[r²SCAN+SOC] YScWO6 (yttrium scandium tungsten oxide) (P-31c), holes: S (900 K, doping 1e+18 cm⁻³) = 882 μV K⁻¹, S (900 K, doping 1e+19 cm⁻³) = 683 μV K⁻¹, S (900 K, doping 1e+20 cm⁻³) = 485 μV K⁻¹, S (900 K, doping 1e+21 cm⁻³) = 286 μV K⁻¹
[HSE06+SOC] lithium tellurite (C2/c), holes: S (900 K, doping 1e+18 cm⁻³) = 798 μV K⁻¹, S (900 K, doping 1e+19 cm⁻³) = 600 μV K⁻¹, S (900 K, doping 1e+20 cm⁻³) = 401 μV K⁻¹, S (900 K, doping 1e+21 cm⁻³) = 201 μV K⁻¹